Simulation summary

[DFT-PBEsol] BaGa₂O₄ in Ama2, neutral vacant Ba site (VBa), 42-atom supercell: net spin moment of the cell = 2 μB, largest spin moment on one atom = 0.312 μB
[DFT-PBEsol] CoPSe in P2₁3, neutral antisite Co on the Se sublattice (CoSe), 48-atom supercell: net spin moment of the cell = 1 μB, largest spin moment on one atom = 1.008 μB
[PBEsol+DMFT] Ta₃W₄Mo in P4/mmm, substitutional Bi on the Ta site (BiTa) (site 2 of 2), sublattice concentration 1/12: largest lasting moment of a d shell in the paramagnet = 0.075 μB, largest instantaneous moment of a d shell = 1.716 μB
[DFT-PBEsol] Ga₂Al₂P₃As in P3m1, neutral vacant Al site (VAl) (next to 4 P), 32-atom supercell (remark: doubtful): theoretical widest gap near the Fermi level = 1.047 eV
[vdW-DF3-opt2] La₃Au₂As₄ in C2/m, (110)-oriented surface, 7.9 Å thick: density of states within about 0.2 eV of the Fermi level = 0.410 states/eV per atom
[vdW-DF-C09] SnSb2Te4 in R-3m, Hg substituting for Sb, 1 in 8 (remark: doubtful: it includes the strain energy of another functional's geometry): substitution energy = 0.06 eV
[DFT (LDA)] Ti₂Zn₅Sn in Pbam: density of states within about 0.4 eV of the Fermi level = 0.431 states/eV per atom
[DFT (r2SCAN)] Ti3Cu2 in I4/mmm, (110) surface, 8.7 Å film: mean distance to the nearest neighbour = 2.557 Å, distance between the film's outermost nuclei = 6.488 Å, shortest distance between two atoms = 2.504 Å